Task: estimate the DFT-r2SCAN result for Ru3Ir2ZnSi4 in R-3m.
Answer: formation energy -0.56 eV/atom

Q: What does DFT-r2SCAN give for K₄Ba₁₀CuNb₁₅O₅₀ in P2/m, No. 10?
A: The formation energy is -3.00 eV/atom.